Computed values

ZrVP [Pnma, #62], biaxial ε$_∥$ = -1.5%, (100) plane by DFT-PBE → density of states within about 0.4 eV of the Fermi energy 0.498 states/eV per atom
GeSnSe$_4$, sheet by DFT-PBEsol → ionization potential 5.73 eV
Cu$_2$Ge$_2$Se$_2$TeS [Pm, #6] by optB88-vdW (remark: doubtful: it includes the strain energy of another functional's geometry) → heat of formation -0.14 eV per atom
SnMgO2 [P4mm] by DFT (r2SCAN) (remark: doubtful: it includes the strain energy of another functional's geometry) → heat of formation -1.89 eV per atom
Pb$_3$HgMgTe$_5$ [R3m, #160] by DFT-PBE → lattice parameter along the a axis 4.509 angstrom, unit-cell edge length c 55.20 angstrom, density 7.609 g/cm3, mean nearest-neighbour distance 3.143 angstrom, shortest Pb nearest-neighbour distance 3.236 angstrom, longest Pb–X distance (X = first-shell neighbor) 3.302 angstrom
Mg2AuCu3 [R-3m] by PBE+D3 → calculated band gap E$_g$ 0.00 eV
Fe$_5$Ni [C2/m, #12] by DFT-PBE → magnetic moment per atom 2.27 μ_B/atom
GeSiO4 [P-421m], +1.2% biaxial strain in the (001) plane by DFT-PBEsol → volume per atom 8.8 A^3/atom
NiCu$_4$Al$_5$ [C2/m, #12] by DFT (LDA) (remark: doubtful: it includes the strain energy of another functional's geometry) → heat of formation -0.31 eV per atom
face-centered cubic gold by DFT (LDA) → incompressibility 195 GPa [observed: bulk modulus = 173 GPa (fcc)]
indium(II) telluride (InTe) [Fm$\bar{3}$m, #225] by PBE+D3(BJ) (remark: doubtful) → energy relative to the P$\bar{6}$m2 phase -30.56 meV atom⁻¹
YNi$_2$Ge$_2$ [I4/mmm, #139] by DFT-PBE → heat of formation -0.70 eV per atom